compound  symmetry  system  method  result  measured
Zr3S  P6_322, No. 182  -  DFT (PBE)  E_form -0.77 eV atom⁻¹  -
rock salt lanthanum monoantimonide  -  -  DFT (PBEsol)  volumetric mass density 6.444 g/cm^3; average distance from each atom to its closest neighbor 3.226 angstrom; cell length a 6.453 angstrom; mean bond length between the Sb site and its 6 nearest neighbours 3.226 angstrom  a = 6.47 Å (rock-salt)
HfZr2Se6  -  2D sheet  DFT (PBE)  electron affinity (EA) 5.18 eV  -
ordered PbS0.5Se0.5  P4/nmm, No. 129  (001) plane strained biaxially by +1.5%  DFT (PBEsol)  energy relative to the unstrained structure 5.455 meV per atom; ⟨σ∥⟩ (tension positive) 2.114 GPa  -